Simulation summary

CmBO3 (space group R-3c) was studied in r2SCAN, where its density equals 7.78 g/cm³, its energy above competing phases equals 41 meV/atom and its cohesive energy equals 6.85 eV/atom.
SnTeO4F2 (space group P2/c) was studied in r²SCAN+rVV10, where its density equals 5.94 g/cm³, its energy above competing phases equals 69 meV/atom and its cohesive energy equals 4.02 eV/atom.
the potassium sodium aluminum arsenide K2NaAlAs2 (space group Ibam) was studied in r²SCAN+rVV10, where its density equals 2.89 g/cm³, its energy above competing phases equals -64 meV/atom and its cohesive energy equals 2.87 eV/atom. Experiment gives it a density of 2.85 g/cm³ (orthorhombic, X-ray density).
Within r²SCAN+rVV10, the cadmium gallium selenide CdGa2Se4 (space group Pc) is found to have a density of 5.29 g/cm³, an energy above competing phases of -14 meV/atom and a cohesive energy of 3.33 eV/atom. As measured, CdGa2Se4 (defect chalcopyrite, I-4) has a density of 5.32 g/cm³.